{"formula": "α-cristobalite SiO2(101) with 2.4 trimethylsilyl ether groups/nm² and 2.4 OH/nm²", "case": "one impact of a neutral 25 eV Ar atom, incident along the normal, on a line that passes 1.79 Å from H 0.4 Å above the top and 1.19 Å from H 0.1 Å below the top, slab at 0 K", "xc": "r2SCAN molecular dynamics", "remark": "not checked against measurements; the total energy wasn't well conserved; one trajectory, not a mean", "kinetic energy of the reflected Ar [eV]": 1.12, "share of its energy that the reflected Ar keeps [%]": 4.5}